Computed values

We ran DFT-PBEsol on SrAuP (P-6m2) and found that its second-order elastic constant C33 is 89.14 GPa, its second-order elastic constant C44 is 34.26 GPa, its Poisson's ratio (Voigt–Reuss–Hill average) is 0.267, its longitudinal sound velocity v_l (polycrystalline) is 4.027 km/s, its transverse sound velocity v_t of the polycrystalline aggregate is 2.271 km/s and its Debye temperature (elastic) is 266.5 K.

We ran DFT-PBEsol on Y2IrAgC (P4/mmm) and found that its second-order elastic constant C33 is 452.6 GPa, its second-order elastic constant C44 is 42.59 GPa, its intraband plasma frequency ω_p (isotropic average) is 4.019 eV, its unscreened plasma energy in the basal plane is 3.891 eV, its intraband plasma frequency ω_p (E ∥ c) is 4.263 eV and its orientation-averaged ρλ product is 19.21 10⁻¹⁶ Ω m².

We ran DFT-PBEsol on Pd₂SrBaP₂ (P3̄m1) and found that its second-order elastic constant C33 is 105.8 GPa, its second-order elastic constant C44 is 31.27 GPa, its intraband plasma frequency ω_p (isotropic average) is 4.542 eV, its unscreened plasma energy in the basal plane is 5.513 eV, its intraband plasma frequency ω_p (E ∥ c) is 1.053 eV and its orientation-averaged ρλ product is 16.16 10⁻¹⁶ Ω m².

We ran DFT-PBEsol on Zn8S5Te3 (P3m1) and found that its second-order elastic constant C33 is 126.1 GPa, its second-order elastic constant C44 is 22.99 GPa, its Poisson's ratio (Voigt–Reuss–Hill average) is 0.306, its longitudinal sound velocity v_l (polycrystalline) is 4.529 km/s, its transverse sound velocity v_t of the polycrystalline aggregate is 2.393 km/s and its Debye temperature (elastic) is 282.9 K.